DFT results

With PET-OMAD-S (machine-learned potential), we obtain for Pb₃Si₅ in R3m (remark: without LO-TO splitting) a highest-frequency Γ mode without LO–TO splitting of 440 cm⁻¹.
With MACE-MPA-0 (machine-learned potential), we obtain for MnFeGa₂F₁₀ in C2/m (+3% biaxial strain in the (001) plane, other dimensions held) a total energy per atom referenced to zero strain of 14.92 meV per atom and an average in-plane stress (tensile positive) of 5.484 GPa.